Calculated properties

Compound  Case  Functional  Shortest nonbonded H···Al distance between adsorbate H and surface Al [Å]
Ru(EtCp)2 adsorbed on bare Al(111)  coverage 0.91 per nm², intact  r2SCAN+rVV10  2.93